[HISS] monoclinic HfO2, N_i, total magnetic moment 1 μB for q = +2 and 0 μB for q = +1 (remark: the host also self-traps holes; such values missed their lab check): vertical emission energy if radiative (hole capture at charge +1) = 0.63 eV, vertical photoionization energy (hole release from charge +2) = 4.77 eV